[PET-OMat-S+D3(BJ) (machine-learned potential)] Ba2Pd2Se3S (space group Pm): isotropic shear modulus μ (Hill approximation) = 18.06 GPa, Young's modulus (Voigt–Reuss–Hill average) = 47.15 GPa, frequency of the highest optical mode at Γ in the computed cell = 296.0 cm^-1, energy relative to the composition-weighted average of BaPdS2 and BaPdSe2 in their Cmcm forms = 5.113 meV/atom, Voigt-Reuss-Hill Poisson ratio ν_VRH = 0.305, v_L (polycrystal) = 3.336 km s⁻¹